Calculated properties

wurtzite AlN in P63mc, Hf on Al's site next to Zr on Al's site, charge -1, spin 1/2, about Cs symmetry, nucleus: Zr with 5 N at 2.11 to 2.67 Å, part of the defect and with the most spin / DD-PBE0 on HSE06 geometries / Voronoi atomic spin population ρ: 0.303 electrons
monoclinic HfO₂ in P2₁/c, Te substituting for O, charge +1, spin 1/2, on the O site with 3 Hf at a mean 2.08 Å, about C1 symmetry, nucleus: Hf with 6 O at 2.02 to 2.29 Å and 1 Te at 2.68 Å, 2.68 Å from the atom with the most spin / HSE06 (remark: this charge is never the stable one) / Voronoi atomic spin population ρ: 0.103 electrons / l = 0 projected spin population in the atom's PAW sphere: 0.003 electrons / p-projected spin magnetization within the atom's PAW sphere: 0.007 electrons / d-orbital spin population in the atom's PAW sphere: 0.060 electrons
hexagonal La2O3 in P-3m1, Sr on La's site next to interstitial H, charge -1, spin 1/2, about Cs symmetry, nucleus: La with 7 O at 2.35 to 2.74 Å, 4.84 Å from the atom with the most spin, mean of 2 alike / r2SCAN on HSE06 geometries (remark: this charge is never the stable one) / Voronoi atomic spin population ρ: 0.004 electrons
Si, Bi–Zn complex (Bi_{Si}–Zn_{Si}), charge 0, spin 1/2, about Cs symmetry, nucleus: Si with 1 Zn at 2.33 Å and 3 Si at 2.33 to 2.35 Å, 4.03 Å from the atom with the most spin, mean of 2 alike / HSE06 (remark: probably depends on the cell's size) / Voronoi atomic spin population ρ: 0.041 electrons / l = 0 projected spin population in the atom's PAW sphere: 0.002 electrons / p-projected spin magnetization within the atom's PAW sphere: 0.017 electrons / d-orbital spin population in the atom's PAW sphere: 0.002 electrons